Calculated properties

formula; symmetry; theory; remark; polycrystalline P-wave velocity [km s⁻¹]; transverse acoustic velocity v_T in polycrystalline form [km s⁻¹]; Debye temperature derived from elastic moduli [K]; expt.
BaSr4Ca; Amm2; HSE06; -; 2.805; 1.614; 138.8; -
monoclinic Ru3Co2Ni2; Cm; PBEsol; -; 6.523; 3.634; 531.3; -
tetragonal HfScMn4Al8; P4/mmm; r2SCAN; doubtful; 6.303; 3.896; 513.8; -
monoclinic Ga2Al2B2AsP5; C2; PET-OMAD-S (machine-learned potential); -; 6.938; 3.900; 498.6; -
monoclinic Rb2Li4Ac2Bi3Sb; Cm; PBEsol; -; 2.803; 1.735; 179.0; -
tetragonal WIrRhAl; I4/mmm; PBEsol; -; 5.763; 3.312; 455.4; -
triclinic Mg2Zn3S2O3; P1; PBEsol; -; 5.987; 2.839; 388.2; -
tetragonal TiMnAl2; P4/mmm; PBEsol; -; 7.232; 4.229; 576.3; -
MgCdZnSe2S; C2; PBEsol; -; 4.302; 2.051; 237.1; -
spinel magnesium orthogermanate; -; HSE06; -; 8.615; 4.996; 766.3; longitudinal speed of sound = 8.54 km/s (spinel, polycrystal), transverse speed of sound = 4.9 km/s (spinel, polycrystal)
rhombohedral ordered Mg0.5Cd0.5SnO3; R3; PBEsol; -; 5.927; 3.081; 446.7; -
PdAu5InSb; Amm2; PBEsol; -; 3.288; 1.132; 146.4; -
Co2PdNi3; C2/m; PBEsol; -; 6.026; 3.197; 475.6; -
orthorhombic ordered Ti4Al2.5Ga0.5; Immm; PBEsol; -; 7.606; 4.727; 618.7; -
cubic CoNiZn2; Fm-3m; PET-OMat-S (machine-learned potential); -; 5.304; 2.791; 406.7; -
cubic RhAsSe; P213; HSE06; -; 5.867; 3.462; 440.8; -
monoclinic RbAgAu2Se2; C2/m; SG4; -; 1.762; 1.021; 110.0; -
Li2CaY3S6; C2/m; PBEsol; -; 5.732; 3.386; 409.8; -
orthorhombic V6AlFeN2; Amm2; r2SCAN; -; 7.456; 3.719; 552.2; -
Fe4PtNi; Pmmm; r2SCAN; doubtful: it relaxed to a cell whose proportions differ from the given one's by over 8%; 5.177; 2.539; 366.0; -
monoclinic La4Ir4ZnPd3; P2/m; PBEsol; -; 4.095; 1.933; 243.9; -
orthorhombic Mn2Co3Si; Cmmm; r2SCAN; -; 6.922; 3.975; 588.4; -
TaAg2Pt2; Cm; PBEsol; -; 4.376; 2.217; 294.4; -
monoclinic TiMoW4PtAl; Pm; PBEsol; -; 5.251; 2.745; 368.3; -
cubic RhPdZnGa; F-43m; PET-MAD-S 1.6 (machine-learned potential); -; 4.759; 2.227; 312.0; -
monoclinic ZrTiB; Cm; HSE06; -; 6.937; 4.051; 542.8; -
monoclinic ordered In0.6Ga0.4As0.4P0.2Sb0.4; C2; PET-OMat-S (machine-learned potential); -; 3.991; 2.257; 242.9; -
orthorhombic ordered In0.75Al0.125Ga0.125Sb; Amm2; SevenNet-l3i5+D3(BJ) (machine-learned potential); -; 3.340; 1.547; 161.2; -
monoclinic ordered In0.1Ga0.1Al0.8As0.8Sb0.2; C2; PET-OMAD-S (machine-learned potential); -; 4.968; 2.753; 314.4; -
tetragonal CoPt3; P4/mmm; PBEsol; -; 4.610; 2.317; 321.1; -
B2 RhAl; Pm-3m; MACE-MPA-0 (machine-learned potential); -; 6.548; 3.606; 502.4; -
monoclinic ordered NbPtS3Te0.5Se0.5; Cm; rVV10; -; 3.590; 2.034; 243.7; -